First-principles data

HSE06 gives O vacancy near the amorphous HfO<sub>2</sub>/amorphous In<sub>3</sub>GaZn<sub>2</sub>O<sub>8</sub> interface (depth in a-HfO<sub>2</sub> = 2.0 Å, relative to interface 1) (remark: one site in one model; one charge is only metastable; a lower structure may be missing; this method missed its lab check) a Fermi level above the amorphous In<sub>3</sub>GaZn<sub>2</sub>O<sub>8</sub> VBM at which charge states +2 and 0 have equal formation energy of 3.57 eV.
r²SCAN gives O vacancy near the amorphous Al<sub>2</sub>O<sub>3</sub>/amorphous In<sub>3</sub>GaZn<sub>2</sub>O<sub>8</sub> interface (depth in a-In<sub>3</sub>GaZn<sub>2</sub>O<sub>8</sub> = 2.6 Å, relative to interface 1) (remark: one site in one model; one charge is only metastable; the glass itself may hold the carrier; the defect moves or rebonds away from this site; a lower structure may be missing; the same calculation in HSE06 missed its lab check) a Fermi level above the amorphous In<sub>3</sub>GaZn<sub>2</sub>O<sub>8</sub> VBM at which charge states +2 and +1 have equal formation energy of 1.26 eV and a Fermi level above the amorphous In<sub>3</sub>GaZn<sub>2</sub>O<sub>8</sub> VBM at which charge states +2 and 0 have equal formation energy of 1.19 eV.